Computed values

Compound & Space group & System & Method & Result \\
\hline
Sc2MnAl3 & P63/mmc & - & DFT-r2SCAN & incompressibility 91 GPa \\
orthorhombic TiRuCl$_6$ & No. 43 & - & r²SCAN+U & formation enthalpy -1.3 eV atom⁻¹ \\
hexagonal Ti$_8$Ta$_4$Sn$_5$C$_8$ & No. 187 & (0001)-oriented surface & DFT-r2SCAN & electron work function 5.0 eV \\
orthorhombic Rb$_2$Ag$_{17}$ & No. 69 & - & r²SCAN+rVV10 & ρ 7.11 g/cm^3; energy relative to competing phases 43 meV per atom; crystal binding energy relative to isolated atoms 2.88 eV atom⁻¹; DOS(E$_F$) 0.28 per eV per atom \\